When K$_{4}$HClBr$_{2}$ (No. 10) is calculated with DFT-HSE06, the lattice constant a is 7.816 Å, the b is 4.517 Å, the cell parameter along the c axis is 7.848 Å, the volumetric mass density is 2.240 g/cm3, the avg. NN distance r$_{NN}$ is 3.133 Å and the β angle of the conventional unit cell is 109.3 degrees.